DFT results

r2SCAN+rVV10 gives initially bare tetragonal SrTiO3(001), SrO-ended, after replacing 0.8 O per nm² by 2 Cl each (1.21 nm² cell) an average Bader charge on added Cl atoms bonded to 4 Sr and 1 Ti of -0.84 e, an average Cl–Ti bond distance of added Cl atoms bonded to 4 Sr and 1 Ti of 3.086 Å and a mean chlorine–strontium bond length for newly added chlorine bonded to 4 strontium and 1 titanium of 3.099 Å.
r2SCAN+rVV10//rev-vdW-DF2 gives the reaction HfCp2(NH)Cl* → HfCp2NCl* + H* on Hf/N-terminated HfN(100) (remark: the same calculation in rev-vdW-DF2 missed its lab check; the barrier may be too low, as DFT didn't follow the whole path; the barrier may be far too high, as the path may not begin at the reactant's lowest pose) an energy barrier for the surface reaction from the adsorbed initial state of 1.67 eV.
r2SCAN predicts that Mg substituting for Ru at the coincidence interface of RuAl(110) with O-terminated α-quartz SiO2(0001) (substituting for Ru 0.2 Å from the interface plane, one solute atom per 1.26 nm², matched at 10:6 surface cells, rotated by 0°, SiO2 strained by 1.1% and -1%) (remark: not checked against measurements; an idealized interface, with no sites tried inside the SiO2; the partner has distorted; may not be fully relaxed; the host has moments that may be an artifact; the interface was relaxed in a higher electronic state) has a segregation energy relative to a substitutional site in bulk RuAl (negative = favorable segregation) of -3.18 eV.
HISS gives Ir_Ti in rutile TiO2 (space group P42/mnm, No. 136) (total magnetic moment 2 μB for q = +1 and 1 μB for q = 0) (remark: depends on the cell's size; the host also self-traps holes; such values missed their lab check) a free-to-bound emission linewidth at 0 K (hole capture in charge state 0) of 0.56 eV.
DD-r2SCAN predicts that the Li_Ga–Mg_Ga center in wurtzite GaN (space group P63mc, No. 186) (total magnetic moment 2 μB for q = -1 and 1 μB for q = -2) (remark: the pair isn't bound at some charges; from an extrapolated curve; such barriers missed their lab check, and real ones can be far lower) has a classical electron-capture energy barrier from the crossing of the configuration-coordinate curves, initial charge -1 of 0.76 eV, a ΔEb for e⁻ capture (Marcus), initial charge state -1 of 0.99 eV, a classical hole trapping barrier from configuration-coordinate potential energy curves, defect charge -2 before capture of 0.21 eV and a Marcus barrier height for hole trapping at the defect with charge -2 of 0.11 eV.
r2SCAN predicts that Si_3≡Si• near SiO2 on Si0.75Ge0.25(001) strained to the Si lattice (0.8 Å into the Si0.75Ge0.25 from interface 2, total charge 0, reaction: Si-F → bare Si + F in a nearby bond) (remark: one path at one site in one model; the bonds that change differ from those named; a lower spin state wasn't relaxed; not checked against measurements) has an ETS − EIS of 2.47 eV.
HISS predicts that Nb on Hf's site next to interstitial H in monoclinic HfO2 (space group P21/c) (net spin 1 μB at charge -1 and 2 μB at charge -2, in a metastable form at charge -1) (remark: the pair isn't bound at some charges; such values missed their lab check) has an Eem for electron capture at q = -1 (vertical, if radiative) of 0.26 eV and a vertical optical ionization energy, electron to the conduction band, initial charge state -2 of 2.38 eV.
HSE06 on r2SCAN geometries gives an O atom (bonded to 3 Ga; 1.92 Å from the defect) at interstitial H (charge -1; as a hydroxyl; nearest metals Ga at 2.5 Å, Ga at 2.5 Å, Ga at 2.5 Å, Zn at 2.6 Å and Ga at 3.2 Å) in amorphous Ga-Zn oxide (Ga:Zn = 5:1) (remark: such values missed their lab check; a learned potential made the glass; metals trap two of the electrons) a ¹⁷O C_Q of 3.80 MHz.
r2SCAN gives SiO2 (space group P41212, No. 92) (α-cristobalite, uniaxial tension along [001], other stresses relaxed) (remark: past the first instability in r2SCAN) a lateral strain ε_lat parallel to [100] at 30% axial extension of -2.8 %, a lateral strain ε_lat parallel to [100] at 32.5% axial extension of -3.5 %, a lateral strain ε_lat parallel to [100] at 35% axial extension of -4.1 %, a lateral strain ε_lat parallel to [100] at 37.5% axial extension of -4.7 %, a lateral strain ε_lat parallel to [100] at 40% axial extension of -5.2 % and a lateral strain ε_lat parallel to [100] at 42.5% axial extension of -5.7 %.
ωB97M-V//ωB97X-D3(BJ) gives the gas-phase dissociation In(NMe2)⁺ → In + NMe2⁺ (rearranged) (remark: not checked against measurements) a ΔE of dissociation at 0 K of 1.32 eV.
HSE06 gives Hf0.5Zr0.5O2:(La,W) in the polar Pca2₁ phase, on 6.25% and 3.12% of cation sites respectively (zero stress, single Zr15Hf14La2WO64 SQS, single domain, axis 1 ∥ long axis, axis 3 ∥ P (fluorite reference)) (remark: not checked against measurements) a piezoelectric tensor element e33 of -1.88 C m⁻², a piezoelectric tensor element e31 of -3.34 C m⁻², a piezoelectric tensor element e32 of -2.06 C m⁻², a piezoelectric tensor element e15 of -0.51 C m⁻² and a piezoelectric tensor element e24 of 0.39 C m⁻².
r2SCAN gives an O atom (bonded to 1 Ga and 2 Zn; 1.61 Å from the defect) at interstitial H (charge +1; as a hydroxyl; nearest metals Ga at 2.4 Å, Ga at 2.6 Å, Zn at 2.6 Å, Ga at 2.6 Å and Zn at 3.2 Å) in amorphous gallium zinc oxide with an atomic Ga:Zn ratio of 2:1 (remark: not checked against measurements; a learned potential made the glass; without the cell's charged background, about 0.2 eV higher per unit of positive charge; with the core hole its sign may differ) an initial-state ΔBE(O 1s) vs. the O mean in the defect-free film of -0.33 eV and an initial-state contribution to the O 1s binding energy shift, referenced to the same atom with no defect present of 0.47 eV.
r2SCAN predicts that Si_i in ordered ZnSe0.25S0.75 (space group P-43m, No. 215) (atomically ordered alloy) (remark: the spin is unsure; a lower state may be missing; the guest may have taken a host atom's site) has a no. of unpaired e⁻ (charge +4) of 0.0.
r2SCAN ΔSCF on r2SCAN+rVV10 geometries gives a C atom (bonded to 2 H, C and Si) of intact adsorbed (3-aminopropyl)triethoxysilane on bare Ru(0001) slab (θ = 0.63 nm⁻²) (remark: its lab check passed, but had no case like this) a C 1s binding energy (referenced to the Fermi level, calibrated to one measured line) of 284.53 eV.
transition-state theory on RPBE with PBEsol's prefactor gives a single Ag adatom at a close-packed step of Ta(110) (remark: the same calculation in r2SCAN+rVV10 missed its lab check on barriers) an edge-diffusion jump rate per path along the base of the step at 25 °C of 1.8e+08 s⁻¹, an edge-diffusion jump rate per path along the base of the step at 100 °C of 1.1e+09 s⁻¹, an edge-diffusion jump rate per path along the base of the step at 250 °C of 9e+09 s⁻¹ and an edge-diffusion jump rate per path along the base of the step at 400 °C of 2.9e+10 s⁻¹.
HSE06 on r2SCAN geometries gives a Ga atom (bonded to 4 O; 2.33 Å from the defect) at interstitial H (charge -1; as a hydroxyl; nearest metals Ga at 2.3 Å, Zn at 2.6 Å, Ga at 2.6 Å, In at 2.8 Å and Zn at 2.9 Å) in amorphous In-Ga-Zn-O (In:Ga:Zn = 1:4:1) (remark: such values missed their lab check; a learned potential made the glass; metals trap two of the electrons, and in HSE06 such forms are almost never as stable as charge +1; includes a lasting rearrangement of the glass) a ⁷¹Ga quadrupolar coupling constant C_Q of 27.7 MHz.